Simulation summary

formula  symmetry  system  theory  remark  result  experimental value
TaAg3Zn2  P4/mmm  -  GGA-PBEsol  -  average DOS within approximately ±0.2 eV of the Fermi level 0.399 states/eV per atom; G_Hill 38.44 GPa; polycrystalline Young's modulus (Hill) 105.2 GPa; C11 186.8 GPa; C12 102.9 GPa; C13 118.3 GPa  -
MgHgSe2  I-42d  uniaxial strain ε = -2% along [001]  HSE06  -  average lateral strain 0.836 %  -
Ca4Cd2SbAsBi2  Cm  -  GGA-PBEsol  -  lowest optical-branch frequency at the BZ center (negative for an imaginary mode) 40.45 cm-1  -
Sc3InO6  R-3  -  GGA-PBEsol  -  lowest optical-branch frequency at the BZ center (negative for an imaginary mode) 109.2 cm-1; average ε∞ 4.588; n_avg (long-wavelength limit, mean over directions) 2.142; ne − no -0.005  -
L12 Cu3Al  Pm-3m  -  RPA@r2SCAN  -  ΔHf -0.19 eV per atom  Cu3Al (phase not stated): formation enthalpy -16.8 kcal/mol (298 K)
V2CuRuNi2Ga2  C222  -  PET-OMat-S (machine-learned potential)  without LO-TO splitting  ω_max(Γ) 281 cm-1  -
Ga3Al4Sb7  R3m  -  HSE06  -  calculated min. direct gap 1.159 eV  -
Ti5CuAl4  P4/mmm  -  SCAN  doubtful: it includes the strain energy of another functional's geometry  ΔHf -0.39 eV per atom  -
TiIrRhGa  I-4m2  -  PET-OMAD-S (machine-learned potential)  -  volume 14.0 Å³/atom  -
Ag2GaBSe2S2  C2  -  r²SCAN  -  hole conductivity effective mass (directional harmonic mean) 0.764 mₑ; largest normal-mode wavenumber at the simulation cell's Brillouin-zone center 621.7 cm-1; formation energy referenced to the I-4 phases of Ag2GaBS4 and Ag2GaBSe4 1.795 meV atom⁻¹  -
Ca2Ir2GaSi  P4mm  -  r²SCAN  -  lattice parameter a 4.199 Å; lattice parameter c 6.931 Å; crystallographic density Dx 7.643 g/cm³; average nearest-neighbor distance ⟨dNN⟩ 2.639 Å  -
Fe2CoZn  P4mm  -  GGA-PBEsol  -  compression modulus 176 GPa  -
Hg2SnSiP4  I-4  -  PET-OMat-S (machine-learned potential)  -  lowest optical-branch frequency at the BZ center (negative for an imaginary mode) 36.71 cm-1; average lattice thermal conductivity at 300 K 1.766 W/mK; in-plane (⊥ c) lattice thermal conductivity at 300 K 1.833 W/mK; c-axis component of the lattice thermal conductivity tensor at 300 K 1.633 W/mK; average lattice thermal conductivity of the isotopically pure crystal at 300 K 1.784 W/mK  -
SrAuCuGe2  I-4m2  +0.75% biaxial strain in the (001) plane  GGA-PBEsol  -  average DOS within approximately ±0.2 eV of the Fermi level 0.313 states/eV per atom; strain energy per atom 0.802 meV atom⁻¹; mean in-plane stress σ∥ (positive = tensile) 0.916 GPa  -
InGaAl2Sb3As  Cm  -  TASK  -  electron effective mass 0.07 mₑ  -
MgCdZnS3  R3m  -  r²SCAN  -  lattice parameter a 3.984 Å; lattice parameter c 29.46 Å; crystallographic density Dx 3.668 g/cm³; average nearest-neighbor distance ⟨dNN⟩ 2.410 Å  -